DFT results

r2SCAN-D4//ωB97X-D3(BJ) run on gaseous Os(OH), name: hydroxoosmium (remark: not checked against measurements; includes a large, rough spin-orbit shift) finished: vertical IE = 8.42 eV
r2SCAN+rVV10 run on Si0.5Ge0.5(100)-(2×1):Cl (one Cl per dimer atom), etch step (*Ge)(*Si)GeCl2 + Cl2(g) → (*Ge)GeCl3 + *SiCl (Cl2 breaking the Ge-Si back bond; once the site has reacted with 1 Cl2), at the Ge that starts bonded to Cl at 2.18, Cl at 2.27, Si at 2.44 and Ge at 2.52 Å, whose 2.44 Å bond breaks, 1.22 nm² cell (remark: not checked against measurements; includes the strain of a crowded layer; one random arrangement of the alloy) finished: product energy relative to the separated reactants = -2.53 eV
r2SCAN run on polar orthorhombic (Pca21) HfO2 with Gd on 12.5% of the cation sites and Nb on 12.5% of the cation sites, stress-free, one quasi-random Hf24Gd4Nb4O64 cell, uniform polarization reversal with the polar and spacer layers swapping roles (remark: not checked against measurements) finished: ferroelectric switching barrier = 38.0 meV per formula unit, E_reversed − E_initial (dopants fixed in place) = -9.0 meV per formula unit, c-axis spontaneous polarization, half the polarization change on switching = 49.6 μC/cm2
r2SCAN+rVV10 run on SiBCN (amorphous, 8 at% H, model formula Si28B24N54C8H10), reaction Si-N + H2 → Si-H + H-N of one molecule with one Si-N bond, at one 1.77 Å bond picked as typical, with the attacked Si bonded to 4 N, and the leaving N to 1 B and 2 Si at angles of 110° and 130° to the bond, at the transition state (remark: the glass is a bond-switching model; the highest of 2 saddles; the attacked bond doesn't fully break) finished: wavenumber of the imaginary mode with the remaining glass immobilised = 107 cm-1, separation between the Si under attack and the departing N = 2.68 Å, distance between the attacked Si and the attacking H of the molecule = 1.47 Å, attacking hydrogen–transferred hydrogen separation = 1.90 Å, distance between the leaving N and the transferred H = 1.02 Å
r2SCAN+rVV10 run on bare GaP (110) surface, reaction AsH3(g) → AsH2* + H* (dissociative adsorption; AsH2 goes to the Ga atom and H to the P atom) at two bonded surface atoms (bare Ga and bare P), simulation box cross-sectional area: 1.25 nm2 finished: new As-Ga bond length in the product = 2.43 Å, new H-P bond length in the product = 1.42 Å
HSE06 run on beta-Ga2O3 in C2/m, Cr on Ga's site, on the Ga site with 6 O neighbours at a mean 2.00 Å, net spin 2 μB at charge +1 and 3 μB at charge 0 finished: configuration-coordinate difference ΔQ between the q = +1 and q = 0 equilibrium geometries = 1.32 amu^½ Å, maximum displacement of any atom between the q = +1 and q = 0 geometries = 0.09 Å
r2SCAN run on amorphous 1:3:6 indium-gallium-zinc oxide, Zn atom (bonded to 4 O; 2.85 Å from the defect) at interstitial H (charge +1; as a hydroxyl; nearest metals Ga at 2.4 Å, In at 2.6 Å, In at 2.6 Å, Zn at 2.7 Å and Zn at 2.9 Å) (remark: not checked against measurements; a learned potential made the glass; without the cell's charged background, about 0.2 eV higher per unit of positive charge; with the core hole its sign may differ) finished: initial-state Zn 1s core-level binding energy shift relative to the Zn average in the defect-free film = 0.21 eV, initial-state chemical shift of the Zn 1s XPS binding energy from the same atom's defect-free value = 0.12 eV
r2SCAN ΔSCF on r2SCAN+rVV10 geometries run on Ru(0001) slab with an ordered (2×2) overlayer of O adatoms in threefold hcp positions (¼ monolayer), surface O atom (bonded to 3 Ru, and to Hf of the adsorbate; 0.1 Å above the adsorbate-free surface's top heavy atom) beside intact adsorbed Hf(NMe2)4, at a coverage of 0.99/nm² (remark: its lab check passed, but had no case like this) finished: BE(O 1s) relative to the Fermi edge with single-line experimental calibration = 530.45 eV
PBEsol + transition-state theory with r2SCAN vibrations run on Al-Ti compound Al2Ti in Cmmm, no. 65, 0.2 at.% Ti excess, a < b (remark: the same calculation in r2SCAN missed its lab check on diffusion in compounds; a lower path may exist) finished: activation energy for net-transport (not tracer) diffusion of Al along the b axis at 300 °C = 2.95 eV, log10 of the mass-transport (non-tracer) diffusion coefficient of Al along the b axis in cm²/s at 100 °C = -41.4, log10 of the mass-transport (non-tracer) diffusion coefficient of Al along the b axis in cm²/s at 300 °C = -27.4, log10 of the mass-transport (non-tracer) diffusion coefficient of Al along the b axis in cm²/s at 400 °C = -23.6
RPBE on r2SCAN geometries run on hafnium(III) nitride (HfN) in Fm-3m, no. 225, vacancy-assisted gold migration, N-site species + V_N pair, chemical-potential range cut off by elemental precipitation or spontaneous vacancies, stability against other compounds not imposed (remark: the same calculation in r2SCAN missed its lab check; diffusion in real samples may be far faster) finished: activation energy for diffusion including vacancy formation in the hafnium-rich limit = 3.09 eV, activation energy for diffusion including vacancy formation in the nitrogen-rich limit = 3.86 eV
r2SCAN+rVV10 run on monoclinic (P21/c) HfO2 with Ti on 12.5% of the cation sites, clamped to the polar phase's (001) plane at 0% biaxial strain, in its own lowest orientation, one quasi-random Hf28Ti4O64 cell finished: mean Z* of Ti = 5.10 e, mean Z* of Hf = 5.19 e, mean Z* of O = -2.59 e
ωB97M-V//ωB97X-D3(BJ) run on the gas-phase dissociation SiCl2(NiPr2)⁻ → SiCl2⁻ + NiPr2 (remark: not checked against measurements) finished: dissociation energy D_0 = 3.39 eV
r2SCAN+rVV10 run on unsupported (112) thin film of I41/amd anatase TiO2 with a thickness of 6 metal-atom layers, with 3 adsorbed H2O per face in a 29 Å² surface unit cell (remark: the same calculation in HSE06 missed its lab check; some molecules are loosely bound and turn easily; sensitive to the arrangement of H; the k-mesh can miss a band edge) finished: average bulk-referenced IP of the two surfaces = 7.07 eV
r2SCAN+rVV10 run on Si in place of Al paired with C in place of N at the 180° domain wall on (21-30) in wurtzite AlN, an IDB* with a kink every 2½ cells, whose step moves those kinks, charge 0, defect at (0.333, 0.667, 0) and (0.333, 0.667, -0.5) of the non-polar parent's cell, one defect per 82 Å² of wall finished: shortest bond length of Si at its most favorable position at the domain wall = 1.78 Å, net Bader charge of Si at its preferred position at the wall = 3.10 e, shortest bond length of C at its most favorable position at the domain wall = 1.78 Å, net Bader charge of C at its preferred position at the wall = -3.06 e, shortest bond length of Si in the energetically favored domain = 1.79 Å, Bader atomic charge of Si in the domain where it is most stable = 3.08 e
rev-vdW-DF2//r2SCAN+rVV10 run on H-covered Si(001)-2×1, strained by +1.5% in its plane, reaction Si2H6(g) + H* → SiH3* + SiH4(g) (exchange with a surface group; the molecule's Si atom gives one of its own H atoms to the leaving group, and takes the surface's) at a surface Si atom, 2.44 nm² cell (remark: not checked against measurements) finished: Ea from the adsorbed state = 1.78 eV, relative energy of the transition state (zero = separated reactants) = 1.41 eV, reverse barrier relative to an intermediate state = 1.88 eV, overall energy barrier including desorption (largest rise from any state to a later one) = 1.78 eV
rev-vdW-DF2 on r2SCAN+rVV10 geometries run on Ta3N5 with an amorphous structure, reaction Ta-N + H2O → Ta-OH + H-N of one molecule with one Ta-N bond, lowest of all such bonds tested (remark: the same calculation in r2SCAN+rVV10 missed its lab check on reaction energies; a learned potential made the glass; the search is unsure in glasses with a metal; the attacked bond doesn't fully break) finished: overall reaction energy from the free gas molecule and guest-free glass to the product (negative if downhill) = -1.30 eV
transition-state theory on r2SCAN+rVV10 run on β-Si3N4(0001) with 6.0 OH and 6.0 NH per nm², HfCl4 adsorbed on a full inhibitor layer of bis(dimethylamino)dimethylsilane (bound by SiMe2(NMe2)2 + H* → SiC4H12N* + C2H7N; 2.0 per nm²), less one molecule per cell,, 1.50 nm² cell, gas at 10 Pa (remark: not checked against measurements; the slab has a lower form; with estimated vibrations) finished: lg θeq for molecular adsorption at 250 °C, with no reactions considered = 0.0
PBEsol ΔSCF on r2SCAN+rVV10 geometries run on α-cristobalite SiO2(101) slab with single (Q3) silanols at a coverage of 4.9 nm⁻², C atom (in C4H10AlO; bonded to 3 H and Al) of the adsorbed product of the step O-H* + AlMe2(OiPr) → O-AlMe(OiPr)* + CH4, at a coverage of 0.61/nm² (remark: its lab check passed, but had no case like this; the product may have lower forms) finished: C 1s core-electron binding energy (CEBE) from the adsorbate-free substrate's vacuum level on a scale anchored to one measured line = 289.13 eV
RPBE ΔSCF on r2SCAN+rVV10 geometries run on clean Cu(111), surface Cu atom (bonded to 9 Cu, and to N of the adsorbate; 0.1 Å above the adsorbate-free surface's top heavy atom; one of 2 alike) beside intact adsorbed MeNHNH2, at a coverage of 1.14/nm² (remark: its lab check passed, but had no case like this) finished: BE(Cu 2p3/2) relative to the Fermi edge with single-line experimental calibration = 932.55 eV, Cu 2p3/2 binding energy shift relative to the substrate peak = -0.26 eV
r2SCAN+rVV10 run on hydroxylated m-HfO2(-111) (2.3 terminal OH and 2.3 μ-OH per nm²), band of the antisymmetric C-H stretch of CH3 bonded to O (6 modes per cell) at the reacting site after the step O-H* + Hf(OMe)4 → O-Hf(OMe)3* + MeOH, computational cell 1.3 nm² in area (remark: not checked against measurements; the product may have lower forms) finished: infrared band strength per cell for out-of-plane polarisation = 17 km/mol
r2SCAN-D4//PBE0-D3(BJ) run on gas-phase reaction Ga(dmp) → Ga + dmp, dmp: 3-dimethylaminopropyl (remark: not checked against measurements) finished: bond dissociation enthalpy at 298 K = 275.3 kJ mol⁻¹
ωB97X-D3(BJ) run on gaseous MoOCl(OMe)⁻, doublet, anion of: chloro(methoxo)oxomolybdenum finished: Hirshfeld spin population on the Cl atom = 0.06, integrated spin density on the MeO moiety (Hirshfeld partitioning) = 0.05
r2SCAN+rVV10 run on parallel bilayer of HfSe2 on ZrSe2 with its upper layer shifted 7/12 of the cell's long diagonal from AbC CaB stacking, sites lettered from the bottom, anions in capitals, strained to a common lattice, AbC AbC is at 1/3 (remark: not checked against measurements) finished: ΔE relative to AbC AbC stacking = 29.42 meV per unit cell, interlayer gap Δz between the interfacial atomic planes = 3.280 Å, potential step (top vacuum minus bottom vacuum) = 22.1 mV
HSE06 on r2SCAN geometries run on amorphous 10:1:1 indium-gallium-zinc oxide, In atom (bonded to 5 O at 2.06 to 2.17 Å), quenched, defect-free, sample ID 1 (remark: such values missed their lab check, which had only other elements; a learned potential made the glass) finished: ¹¹⁵In nuclear quadrupole coupling constant (C_Q) = -159 MHz
optB88-vdW//rev-vdW-DF2 run on Si3H8 on Ni/Si-terminated NiSi(111) with 2.6 preadsorbed Si atoms per nm², slab area 1.16 × 10⁻¹⁴ cm² per cell (remark: the same calculation in rev-vdW-DF2 missed its lab check on clean surfaces) finished: surface binding energy of the adsorbate, Eb (negative if bound) = -0.64 eV
RPBE + defect scattering theory run on PtSi in Pnma, Cu on Si's site (remark: not checked against measurements; the crystal distorts easily, so it may depend on the cell) finished: isotropic average of the dilute-limit defect resistivity per at.% = 9.27 μΩ cm per at.%
PBEsol run on wurtzite-structure GaN with 16.7% of its cation sites occupied by B, fully relaxed, one Ga40B8N48 SQS, uniform switching through the layered hexagonal (P6_3/mmc) structure (remark: not checked against measurements) finished: ferroelectric switching barrier = 391.6 meV per formula unit, E_reversed − E_initial (dopants fixed in place) = 3.1 meV per formula unit
r2SCAN ΔSCF on r2SCAN+rVV10 geometries run on clean monoclinic ZrO2(-111) slab, surface O atom (bonded to 3 Zr, and to Hf of the adsorbate; 0.4 Å below the adsorbate-free surface's top heavy atom) beside intact adsorbed HfCl4, at a coverage of 0.75/nm² (remark: its lab check passed, but had no case like this; partly dissociated, with a bond stretched by over 18%) finished: O 1s core-electron binding energy (CEBE) from the adsorbate-free substrate's vacuum level on a scale anchored to one measured line = 535.37 eV, O 1s binding energy shift relative to the substrate peak = 0.22 eV, O 1s BE shift from the substrate line (initial-state part only) = 0.09 eV, final-state (screening) contribution to the O 1s binding energy shift from the substrate line = 0.13 eV
r2SCAN+rVV10 run on polar orthorhombic (Pca21) ZrO2 with Sc on 6.25% of the cation sites and compensating vacancies on 1.56% of the O sites, (001) film at +3% biaxial strain, one quasi-random Zr30Sc2O63 cell, single domain, axis 1 the long one and 3 along the polarization as counted from fluorite (remark: not checked against measurements) finished: e33 = -2.36 C/m², e31 = -3.58 C/m², e32 = -2.30 C/m², e15 = -0.67 C/m², e24 = 0.41 C/m²
LC-ωPBE-D3(BJ)/SMD//B3LYP-D4 run on reaction of Hf(OH)3(NHHf(OH)3) with H2O2 in water to yield Hf(OH)3(OOH) and Hf(OH)3(NH2), 1 M undissociated species in pure water, implicit solvent only (remark: checked against only a few measurements) finished: ΔrG(25 °C) = -56.1 kJ mol⁻¹
PBEsol run on tungsten silicide (WSi2), step running along the [1-11] direction on the (110) facet, C11b structure, unreconstructed, one layer high, from the vicinal (3 2 -1) surface with terraces 9.8 Å wide, third lowest-energy edge termination in PBEsol at midway chemical potentials, whose least coordinated atom is W with 5 neighbours, with 1 fewer Si atom per period than the crystal and its terraces would have finished: relaxation-induced lowering of the step energy E_step per repeat unit along the edge = 215 meV, total coordination deficit per step period relative to the terraces (r_cut = 3.13 Å) = 4, translational period parallel to the ledge = 4.52 Å, height of the surface step = 2.27 Å
r2SCAN on r2SCAN+rVV10 geometries run on bare TiN(100) surface, surface Ti atom (bonded to 5 N, and to C of the adsorbate; level with the adsorbate-free surface's top heavy atom; one of 2 alike) beside intact adsorbed hexafluorobutadiene, at a coverage of 0.86/nm² (remark: partly dissociated, with a bond stretched by over 18%; at best metastable, as a reacted form is lower) finished: Q_Bader of Ti (ground state) = 1.89 e, QTAIM charge of Ti in the presence of the core hole, including the hole's charge = 1.51 e